Calculated properties

MgZr2As2 (space group P4/mbm), (101)-oriented surface, 12.8 Å slab
functional: r2SCAN
specific surface energy: 1.57 J/m^2

YbFe4Ge2 (space group P42/mnm), (100)-oriented surface, 7.1 Å slab
functional: rMS-RPBEl
remark: doubtful: it includes the strain energy of another functional's geometry
specific surface energy: 1.54 J/m^2

BaAg2Zn2 (space group I4/mmm), (100)-oriented surface, 9.4 Å slab
functional: PET-MAD-S 1.6 (machine-learned potential)
specific surface energy: 0.67 J/m^2

BaAuIn3 (space group I4mm), (100)-oriented surface, 7.1 Å slab
functional: PBEsol
specific surface energy: 0.73 J/m^2

La5In3 (space group I4/mcm), (100)-oriented surface, 12.7 Å slab
functional: HSE06
remark: doubtful: it includes the strain energy of another functional's geometry
specific surface energy: 0.98 J/m^2

Sr2MgNiIn6 (space group P-3m1), (10-10)-oriented surface, 12.0 Å slab
functional: PBEsol
remark: doubtful: the cells may differ in a second way, such as a distortion that only some of them made, so their differences needn't come from the stated change
specific surface energy: 0.61 J/m^2

BeZnSn2As4 (space group I-42m), (100) surface, 14.4 Å film
functional: r2SCAN
specific surface energy: 0.96 J/m^2

Rb2Cu2HfTe4 (space group C2/m), (010)-oriented surface, 8.3 Å slab
functional: PBEsol
specific surface energy: 0.32 J/m^2